With rev-vdW-DF2, we obtain for the reaction Cu(CF3C(O)CC(CF3)O)* → Cu* + CF3C(O)CC(CF3)O* on Al/Cu-terminated η2-CuAl(001) (axes b < c < a) (remark: an earlier saddle may be higher) a breaking Cu-C bond distance at the TS of 2.61 Å, a transition-state imaginary-mode wavenumber with immobile slab atoms, sign dropped of 18 1/cm, a total net Bader charge of the adsorbed species in the TS geometry of -2.41 e and a ZPE correction to the forward barrier of -0.01 eV.